DFT results

Cs2MgCdBr6 in Fm-3m; DFT (r2SCAN); m_e*: 0.25 m0
Sr4O2SBr2 in C2/m; rSCAN; m_e*: 0.37 m0
SnPbSe₄O₁₂ in P1̄; SCAN+rVV10 (remark: doubtful); m_e*: 2.06 m0
MgAg₂SnS₄ in I4̄; r²SCAN+D3(BJ); m_e*: 0.20 m0
CsInSe in C2/m; DFT (PBEsol); m_e*: 0.66 m0
LaYTl2Te3S in Pm; vdW-DF-cx (remark: doubtful); m_e*: 0.74 m0
ZnIn₂SnO₆ in R3; r²SCAN+rVV10; m_e*: 0.20 m0
K₂ScO₆Cl in Fm3̄m; DFT (PBEsol); m_e*: 0.68 m0
InGa4P2As3 in R3m; HLE17; m_e*: 0.05 m0
Sc2SSeTe in P21/m; rVV10; m_e*: 0.73 m0
MgY2HfO6 in R3; vdW-DF2; m_e*: 0.54 m0
Be₃Mg₃S₅Te in P3m1; hybrid DFT (HSE06); m_e*: 0.60 m0